According to DFT-PBE, Rb4SnO4 (space group P-1) (+3% uniaxial strain along [100], other dimensions held) has an electron effective mass of 0.40 m₀.

At the DFT-PBEsol level, SnGe₂N₄ (space group Imma) shows a bulk elastic modulus of 206 GPa.

At the DFT-PBEsol level, LaYAl2O6 (space group I-42m) (-1.2% uniaxial strain along [110]) shows a length of lattice vector a of 5.239 Å, a c-axis lattice parameter of 7.570 Å, a volumetric mass density of 6.038 g/cc, an average nearest-neighbor distance ⟨dNN⟩ of 1.991 Å, a d_min(Y–first shell) of 2.326 Å and a largest Y–ligand distance in the first coordination shell of 2.620 Å.

According to HSEsol, ordered Cd₂Sn₀.₅Si₀.₅O₄ (space group I-4) has a theoretical smallest direct gap of 2.439 eV.

At the DFT-PBEsol level, SrAl₂HfO₆ (space group P4/mmm) shows an average volume per atom of 10.0 Å³ per atom.

According to PET-MAD-S 1.6 (machine-learned potential), a 2D slab of PbZnTe₂ (-0.5% biaxial strain in its plane) has a minimum optical phonon frequency ω_min at the Γ point (imaginary modes negative) of 22.17 cm⁻¹.

At the revPBE level, ordered Hg₀.₅Mg₀.₅S (space group P3m1) shows an electron effective mass of 0.13 m₀.

At the DFT-r2SCAN level, ScKO₂ (space group P6₃/mmc) (at 1.5 GPa) shows a theoretical smallest direct gap of 1.804 eV.